Q: What does transition-state theory on r2SCAN+rVV10 give for one H2O molecule in low-density amorphous SiO2 (at one supercell's bottleneck, ringed by 7 Si and 7 O atoms and centred 2.38 Å from the nearest atom of the empty host, with a closest H–O contact of 1.89 Å) (remark: not checked against measurements; the glass is a bond-switching model; one of the path's saddles is unconfirmed, so the barrier may be too low; a lower path may be missing; uncertain by an order of magnitude or more; a real film may be far more permeable)?
A: The log10 of the permeability in mol/(m s Pa) (that cell's, dilute gas, 200 °C) is -15.0, the log10 of the permeability in mol/(m s Pa) (that cell's, dilute gas, 400 °C) is -15.0 and the log10 of the permeability in mol/(m s Pa) (that cell's, dilute gas, 900 °C) is -14.8.